Computed values

r2SCAN+D3(BJ) predicts that a neutral vacant Te site in Zr3SSe4Te (P3m1) (36-atom cell, chemical potentials of the pure elements) has a formation enthalpy of 3.05 eV.